Simulation summary

At the r2SCAN level, an O atom (bonded to 1 In and 3 Zn; 3.43 Å from the defect) at an O vacancy (charge 0; the missing O was bonded to 2 In and 2 Zn; nearest metals In at 1.5 Å, Zn at 2.3 Å, In at 2.3 Å, Zn at 3.3 Å and Ga at 3.4 Å) in amorphous InGaZnO4 of low density (5.24 g/cm³) (remark: not checked against measurements; a learned potential made the glass; with the core hole its sign may differ) shows an O 1s binding energy shift in the initial-state approximation, relative to the O mean in the pristine film of -0.08 eV and a ΔEB(O 1s, initial state) with respect to the same site in the defect-free cell of -0.05 eV.

At the r2SCAN level, an O atom (bonded to 2 In and 1 Ga; 3.46 Å from the defect) at an O vacancy (charge 0; the missing O was bonded to 2 In and 1 Ga; nearest metals In at 1.7 Å, In at 2.3 Å, Ga at 2.4 Å, Ga at 3.1 Å and Zn at 3.5 Å) in amorphous 3:1:2 indium-gallium-zinc oxide (remark: not checked against measurements; a learned potential made the glass; it may ionize in a larger cell; with the core hole its sign may differ) shows an O 1s binding energy shift in the initial-state approximation, relative to the O mean in the pristine film of -0.05 eV and a ΔEB(O 1s, initial state) with respect to the same site in the defect-free cell of -0.12 eV.